MgMn2H4 (Fd-3m, cubic) by DFT-r2SCAN → mass per unit volume 3.98 g cm⁻³, atomisation energy per atom 2.56 eV per atom, DOS(EF) 0.287 per eV per atom
RbCrBr3 (P63/mmc, hexagonal) by DFT-PBE → largest atomic magnetic moment 3.51 μB, saturation magnetization 0.00 T, magnitude of the spin polarisation of the Fermi-level density of states 0.0 %, energy of the lowest non-ferromagnetic order relative to the ferromagnetic state -5 meV per magnetic atom